Calculated properties

r2SCAN meta-GGA run on Ag3AsS3 (silver thioarsenite) in R3c finished: rate of change of the band gap with pressure = -86.9 meV/GPa, calculated derivative of the band gap with respect to ln V = 2.61 eV, calculated a_V (lowest direct gap) = 0.80 eV, bulk modulus under hydrostatic loading = 30.0 GPa; vs lab value: bulk modulus = 36.8 GPa (proustite, single crystal, 298 K, adiabatic)
r2SCAN+rVV10 run on C14H22Cl4N4 in P-1 finished: rate of change of the band gap with pressure = -65.9 meV/GPa, calculated derivative of the band gap with respect to ln V = 0.92 eV, calculated a_V (lowest direct gap) = 0.74 eV, bulk modulus under hydrostatic loading = 14.0 GPa
r2SCAN+rVV10 run on Ba(PF6)2 (barium hexafluorophosphate) in P-4m2 finished: rate of change of the band gap with pressure = 110 meV/GPa, calculated derivative of the band gap with respect to ln V = -1.92 eV, calculated a_V (lowest direct gap) = -1.95 eV, bulk modulus under hydrostatic loading = 17.4 GPa
r2SCAN+U run on CoMgF6 in P-31c finished: rate of change of the band gap with pressure = -17.3 meV/GPa, calculated derivative of the band gap with respect to ln V = 0.87 eV, calculated a_V (lowest direct gap) = 0.89 eV, normalized volume derivative of the magnetic moment, (V/M)(dM/dV) = 0.21, bulk modulus under hydrostatic loading = 50.0 GPa